MACE-MPA-0 (machine-learned potential) predicts that CaCo2O6 (space group P-31m) (remark: doubtful: it relaxed to a cell whose proportions differ from the given one's by over 8%) has a lowest optical phonon at the zone centre (negative if imaginary) of 124.3 cm⁻¹.
PET-OMAD-S (machine-learned potential) gives Ca2CN2I2 (space group C2/m) a lowest optical phonon at the zone centre (negative if imaginary) of 49.61 cm⁻¹, a mean lattice thermal conductivity at 300 K of 2.277 W/(m K) and a mean lattice thermal conductivity at 300 K with a single isotope of each element of 2.280 W/(m K).
DFT-PBEsol gives Zr2CoNi (space group P21/m) (-1% biaxial strain in the (001) plane) a lowest optical phonon at the zone centre (negative if imaginary) of 92.87 cm⁻¹.
DFT-HSE06 gives LiInSnTe3Se (space group No. 1) a lowest optical phonon at the zone centre (negative if imaginary) of 45.21 cm⁻¹.
DFT-PBEsol predicts that Ti8PbGe3 (space group No. 44) (at 5 GPa) has a lowest optical phonon at the zone centre (negative if imaginary) of 92.27 cm⁻¹.
DFT-PBEsol gives Hf5ZrGa2N2 (space group No. 38) (on the lattice of ZrV5Ga2N2) a lowest optical phonon at the zone centre (negative if imaginary) of 98.84 cm⁻¹.
DFT-r2SCAN predicts that Ba2Bi3 (space group No. 71) (-2% biaxial strain in the (001) plane) has a lowest optical phonon at the zone centre (negative if imaginary) of 39.84 cm⁻¹.
DFT-PBEsol predicts that cubic Cs2NaAlF6 (-1% biaxial strain in the (001) plane) has a lowest optical phonon at the zone centre (negative if imaginary) of 81.42 cm⁻¹.
DFT-PBEsol gives TiNb3B4 (space group No. 25) a lowest optical phonon at the zone centre (negative if imaginary) of 161.7 cm⁻¹, an electron-phonon coupling constant λ of 0.204 and an electrons' mean free path at 300 K of 13.93 nm.
DFT-PBEsol gives ScSO (space group No. 64) (remark: doubtful: two programs disagree under PBEsol) a lowest optical phonon at the zone centre (negative if imaginary) of 79.59 cm⁻¹.
DFT-r2SCAN gives NaAgTiF6 (space group No. 149) a lowest optical phonon at the zone centre (negative if imaginary) of -42.39 cm⁻¹, a mean electronic relative permittivity of 2.338 and a long-wavelength refractive index (mean over directions) of 1.529.
WC gives NaTl2AlF6 (space group No. 225) a lowest optical phonon at the zone centre (negative if imaginary) of 49.43 cm⁻¹.
HSE06+D3(BJ) predicts that Bi3SbSe2Te4 (space group R3m) has a lowest optical phonon at the zone centre (negative if imaginary) of 21.61 cm⁻¹.
DFT-r2SCAN gives BaSO4 (space group No. 141) a lowest optical phonon at the zone centre (negative if imaginary) of 71.37 cm⁻¹.
DFT (LDA) predicts that rock salt ScSe (+1% biaxial strain in the (001) plane) has a lowest optical phonon at the zone centre (negative if imaginary) of 240.1 cm⁻¹.
r2SCAN+D3(BJ) gives Ti3Se2S4 (space group C2/m) (at 4 GPa) a lowest optical phonon at the zone centre (negative if imaginary) of 123.4 cm⁻¹.
DFT-r2SCAN gives NaLa2TaO6 (space group P21/c) (+1% uniaxial strain along [100]) a lowest optical phonon at the zone centre (negative if imaginary) of 60.88 cm⁻¹, a mean electronic relative permittivity of 4.197 and a long-wavelength refractive index (mean over directions) of 2.049.
DFT-r2SCAN gives ω-Ti (+1.5% uniaxial strain along [0001], other dimensions held) a lowest optical phonon at the zone centre (negative if imaginary) of 146.1 cm⁻¹.
PET-MAD-S 1.6 (machine-learned potential) predicts that Al2WO6 (space group No. 162) has a lowest optical phonon at the zone centre (negative if imaginary) of 258.1 cm⁻¹, a mean lattice thermal conductivity at 300 K of 20.45 W/(m K), a lattice thermal conductivity across the c axis at 300 K of 19.31 W/(m K), a lattice thermal conductivity along the c axis at 300 K of 22.73 W/(m K) and a mean lattice thermal conductivity at 300 K with a single isotope of each element of 20.64 W/(m K).
DFT-PBEsol gives Al2NP (space group No. 31) a lowest optical phonon at the zone centre (negative if imaginary) of 82.11 cm⁻¹, a mean lattice thermal conductivity at 300 K of 28.65 W/(m K) and a mean lattice thermal conductivity at 300 K with a single isotope of each element of 28.65 W/(m K).
r2SCAN+D3(BJ) predicts that InSiS3 (space group No. 162) (-0.5% biaxial strain in the (0001) plane) has a lowest optical phonon at the zone centre (negative if imaginary) of 59.11 cm⁻¹.
DFT-r2SCAN predicts that Bi4As2Se3O (space group No. 8) has a lowest optical phonon at the zone centre (negative if imaginary) of -41.09 cm⁻¹.
DFT (LDA) predicts that GeBi2Te4 (space group No. 166) (at 1.5 GPa) has a lowest optical phonon at the zone centre (negative if imaginary) of 36.92 cm⁻¹.
DFT-PBEsol predicts that IrPdGe (space group No. 189) has a lowest optical phonon at the zone centre (negative if imaginary) of 45.86 cm⁻¹.
PET-OMat-S (machine-learned potential) gives LaAu2Ag2 (space group No. 139) a lowest optical phonon at the zone centre (negative if imaginary) of 59.01 cm⁻¹.
DFT-PBEsol predicts that BSiPN4 (space group No. 146) has a lowest optical phonon at the zone centre (negative if imaginary) of 184.2 cm⁻¹, a mean lattice thermal conductivity at 300 K of 29.93 W/(m K), a lattice thermal conductivity across the c axis at 300 K of 30.81 W/(m K), a lattice thermal conductivity along the c axis at 300 K of 28.16 W/(m K) and a mean lattice thermal conductivity at 300 K with a single isotope of each element of 30.18 W/(m K).
r2SCAN+D3(BJ) gives Hf2PtS6 (space group No. 164) a lowest optical phonon at the zone centre (negative if imaginary) of 21.65 cm⁻¹.
rVV10 predicts that TaTe2 (space group P63/mmc) (on the lattice of VTe2) has a lowest optical phonon at the zone centre (negative if imaginary) of 25.54 cm⁻¹.
GFN1-xTB (tight binding) predicts that InGa5P6 (space group P31m) has a lowest optical phonon at the zone centre (negative if imaginary) of 66.02 cm⁻¹.
DFT-r2SCAN gives CoCN2 (space group P63/mmc) (-3% biaxial strain in the (0001) plane, other dimensions held) a lowest optical phonon at the zone centre (negative if imaginary) of 73.70 cm⁻¹.
vdW-DF-C09 gives CSe (space group P213) a lowest optical phonon at the zone centre (negative if imaginary) of 52.71 cm⁻¹.
DFT-PBEsol predicts that CdGa4P4S (space group No. 160) has a lowest optical phonon at the zone centre (negative if imaginary) of 42.69 cm⁻¹, a mean electronic relative permittivity of 9.841, a mean lattice thermal conductivity at 300 K of 22.15 W/(m K), a lattice thermal conductivity across the c axis at 300 K of 28.41 W/(m K), a mean lattice thermal conductivity at 300 K with a single isotope of each element of 23.64 W/(m K) and a long-wavelength refractive index (mean over directions) of 3.137.